Calculated properties

[HISS] C substituting for O near the a-HfO2/a-In3GaZn2O8 interface, z = 2.5 Å into amorphous In3GaZn2O8, with z = 0 at interface 1 (remark: one site in one model; one charge is only metastable; the glass itself may hold the carrier; includes a wider rearrangement of the stack; the same calculation in HSE06 missed its lab check): thermodynamic transition level ε(+1/0) relative to the valence band maximum of amorphous In3GaZn2O8 = 3.76 eV, thermodynamic transition level ε(0/-1) relative to the valence band maximum of amorphous In3GaZn2O8 = 3.20 eV
[DFT-r2SCAN] O_i near the a-Al2O3/a-In3GaZn2O8 interface, 5.6 Å from interface 1 in a-Al2O3, coordinated by 1 Al and 1 O in the 0 charge state and by 3 Al in the -2 charge state (remark: one site in one model; a metastable level in HSE06; the defect moves or rebonds away from this site; its depth differs with its charge; the same calculation in HSE06 missed its lab check): thermodynamic transition level ε(0/-1) relative to the valence band maximum of amorphous In3GaZn2O8 = 0.98 eV, thermodynamic transition level ε(-1/-2) relative to the valence band maximum of amorphous In3GaZn2O8 = 1.09 eV